Sc-Pd-Cu compound Sc2PdCu2 (space group #139) by HSE06 -> average DOS within approximately ±0.2 eV of the Fermi level 0.386 states/eV per atom
Sc4FeCo3 (space group I4/mmm), (100) surface, 10.8 Å film by r²SCAN+rVV10 -> average DOS within approximately ±0.2 eV of the Fermi level 0.636 states/eV per atom, spin polarization near EF -29.12 %, maximum local spin moment 2.647 μ_B
Au5Cu (space group P4/mmm) by HSE06 -> average DOS within approximately ±0.2 eV of the Fermi level 0.256 states/eV per atom
Ca2CuO3 (space group Immm), (100) surface, 9.7 Å film by LDA -> average DOS within approximately ±0.2 eV of the Fermi level 0.208 states/eV per atom
NbWS3Se (space group #6), ultrathin sheet, 1L by TM -> average DOS within approximately ±0.2 eV of the Fermi level 0.437 states/eV per atom
Ta-Pt compound Ta3Pt4, (110)-oriented film, thickness ~7 Å, Ti replacing the outermost Ta atoms by PBEsol -> average DOS within approximately ±0.2 eV of the Fermi level 0.599 states/eV per atom
V8Au (space group I4/mmm) by rev-vdW-DF2 -> average DOS within approximately ±0.2 eV of the Fermi level 1.014 states/eV per atom
VW4Si10 (space group Fmmm), (010) surface, 7.8 Å film by HSE06 -> average DOS within approximately ±0.2 eV of the Fermi level 0.460 states/eV per atom
UPb2 (space group Cmmm), (100) surface, 9.0 Å film by PBEsol -> average DOS within approximately ±0.2 eV of the Fermi level 1.791 states/eV per atom, spin polarization near EF 9.42 %
BaCoNiP2 (barium cobalt nickel phosphide) (space group #119) by PBEsol -> average DOS within approximately ±0.2 eV of the Fermi level 0.913 states/eV per atom, VRH shear modulus G 41.62 GPa, Young's modulus (Voigt–Reuss–Hill average) 107.6 GPa, second-order elastic constant C11 166.9 GPa, second-order elastic constant C12 26.01 GPa, second-order elastic constant C13 67.26 GPa
Sc-Pd-Ga compound Sc4PdGa3 (space group #123), (1 1 0)-oriented surface, slab thickness = 11.7 Å by optB88-vdW -> average DOS within approximately ±0.2 eV of the Fermi level 0.758 states/eV per atom
Ca-Hf-Ir compound Ca2HfIr3 (space group #194), (10-10)-oriented surface, slab thickness = 14.7 Å by HSE06 (remark: doubtful) -> average DOS within approximately ±0.2 eV of the Fermi level 0.480 states/eV per atom
MgLaRhGe2 (space group I-4m2), (100) surface, 8.3 Å film by optB88-vdW -> average DOS within approximately ±0.2 eV of the Fermi level 0.610 states/eV per atom
Mo-Fe-Rh-Ni compound MoFeRhNi (space group #119) by r2SCAN -> average DOS within approximately ±0.2 eV of the Fermi level 0.577 states/eV per atom, average Fermi velocity 3.955 10⁵ m/s, spin polarization near EF -5.43 %, maximum local spin moment 2.733 μ_B
Y2PdAuAl4 (space group Amm2), (010) surface, 10.9 Å film by r²SCAN+rVV10 -> average DOS within approximately ±0.2 eV of the Fermi level 0.370 states/eV per atom
Ba-Sr-Ca compound Ba3SrCa2 (space group #123), (1 1 0)-oriented surface, slab thickness = 13.2 Å by WC -> average DOS within approximately ±0.2 eV of the Fermi level 1.188 states/eV per atom
Ba-Ga-Bi compound Ba5Ga2Bi5 (space group #12), (1 1 0)-oriented surface, slab thickness = 4.5 Å by HISS -> average DOS within approximately ±0.2 eV of the Fermi level 0.372 states/eV per atom
La-Ir-Pd compound La2IrPd (space group #38), (0 1 0)-oriented surface, slab thickness = 7.9 Å by mBEEF -> average DOS within approximately ±0.2 eV of the Fermi level 0.751 states/eV per atom
Mn-Rh compound Mn3Rh, (111)-oriented film, film thickness ~8 Å by r2SCAN -> average DOS within approximately ±0.2 eV of the Fermi level 1.288 states/eV per atom
Mo2SeTe3 (space group #6), ultrathin sheet, 2-layer by HSE06+D3(BJ) -> average DOS within approximately ±0.2 eV of the Fermi level 0.137 states/eV per atom
Mg4PtSi2 (space group R-3m) by optB88-vdW -> average DOS within approximately ±0.2 eV of the Fermi level 0.366 states/eV per atom
Ag-Cu compound AgCu9 (space group #123) by PBEsol -> average DOS within approximately ±0.2 eV of the Fermi level 0.296 states/eV per atom
Y-Au-Zn compound Y3Au2Zn (space group #123) by r²SCAN+SOC -> average DOS within approximately ±0.2 eV of the Fermi level 0.593 states/eV per atom
Mn-Fe-Al compound Mn2Fe3Al4, (10-10)-oriented film, slab thickness of about 14 Å, surface indexed in the ordered cell by PBEsol -> average DOS within approximately ±0.2 eV of the Fermi level 0.847 states/eV per atom, spin polarization near EF -19.26 %, maximum local spin moment 3.335 μ_B